Computed values

(100)-oriented Si0.5Ge0.5 (2×1 surface reconstruction, termination of 1 Cl/dimer atom), recoil ejection of SiCl from the surface, SiCl given a 8.721 eV kick as a whole normal to and out of the surface, 2 Si-Si and 1 Si-Ge bonds to the surface, Si lying 2.10 Å below the top atom, 1.22 nm² lateral cell, 0 K, one MD run | r2SCAN molecular dynamics | mag. moment on the SiCl (atomic spheres, 10.03 fs): 0.00 μ_B | mag. moment on the SiCl (atomic spheres, 21 fs): 0.00 μ_B | mag. moment on the SiCl (atomic spheres, 35.45 fs): 0.00 μ_B | mag. moment on the SiCl (atomic spheres, 53.68 fs): 0.00 μ_B | mag. moment on the SiCl (atomic spheres, 72.28 fs): 0.05 μ_B | mag. moment on the SiCl (atomic spheres, 94.2 fs): 0.00 μ_B